A (1 0 0)-oriented surface of RhIrGa2 in P4/mmm, #123 (sites: 1) was studied in RPA, on RPBE's structures, where its adsorption energy ΔE_ads of H at the random-phase approximation (RPA) level equals -0.53 eV, its adsorption energy ΔE_ads of S at the random-phase approximation (RPA) level equals -1.26 eV and its hydrogen adsorption energy minus sulfur adsorption energy within the random-phase approximation (RPA) equals 0.73 eV.
Within r2SCAN, Sr3Ga3Ge2SbO14 in P321 is found to have a crystal density of 5.13 g/cm3, an energy above the convex hull of competing phases of -43 meV/atom and a cohesive energy (E_coh) of 5.16 eV atom⁻¹.
Al2Cr3O12 in R-3, #148 was studied in r2SCANh, where its volume per atom equals 14 Å3/atom.
Within HSE06+D3, TlBi4In6SbS18 in Pm, #6 is found to have a calculated smallest direct gap of 1.87 eV, a crystal density of 5.88 g/cm3 and an energy above the convex hull of competing phases of 33 meV/atom.
CaBeO2 in Cmcm was studied in r2SCAN, where its magnetization M equals 0.0 μB/atom.
A (1 0 1)-oriented surface of Ni20Pt4Ge22BAs in P1, #1 (spin-restricted) was studied in r2SCAN, where its surface energy equals 1.3 J/m^2.
OsIrSiP7 in P1, #1 was studied in r2SCAN, where its modulus of rigidity equals 119 GPa and its Young's modulus (Y) equals 288 GPa.
IrPd6Au2Zn9 in Cmmm, #65 was studied in r2SCAN, where its modulus of rigidity equals 33 GPa and its Young's modulus (Y) equals 93 GPa.